Calculated properties

N12 predicts that CMoNTi in #166 (remark: doubtful: it includes the strain energy of another functional's geometry) has a formation energy of -0.6 eV per atom.